Calculations on an O vacancy near the interface of Al₂O₃ on cation-terminated In₀.₅Ga₀.₅As(001) (5.8 Å into the amorphous Al2O3 from interface 2, the lower cation-terminated (001) face of In0.5Ga0.5As against Al2O3, at a site bonded to 3 Al) with HISS (remark: one site in one model; a metastable level in HSE06; a nearby site is lower; a lower state of another sort isn't counted; not converged with the cell's size; a lower structure may be missing; the same calculation in HSE06 missed its lab check) yield a transition level above valence band of In0.5Ga0.5As (+2/+1) of 0.79 eV.